formula  space group  functional  formation energy [eV/atom]
Fe5Pd6Cu  Immm  r²SCAN  -0.12
AlCrV  I4mm  r²SCAN  -0.22
TiMnN2  Pnma  r²SCAN  -1.27
Ga4Ag2Mg  Imm2  r²SCAN  0.06
Ta14Zn3S24  P1  r²SCAN  -1.18
Sn3IrLa  I4mm  r²SCAN  -0.63
BiRhSr  P2_1/c  r2SCAN+rVV10  -0.62
EuTiO3Br  C2/m  r²SCAN  -3.01
PdYCa2Ba  P4/mmm  r²SCAN  -0.28
TiTaMnRh  P4mm  r²SCAN  -0.41
AlMnZr2  P4/mmm  r²SCAN  -0.26
Al4Pd2Rh  Cmmm  r²SCAN  -0.85
OsRb2O2Br4  I4/mmm  r2SCAN+rVV10  -1.26
AgPd2Ba  R-3m  r²SCAN  -0.41
Sb8S3  R-3m  r2SCAN+rVV10  -0.09
Ga2Cu2Y2La  R-3m  r²SCAN  -0.45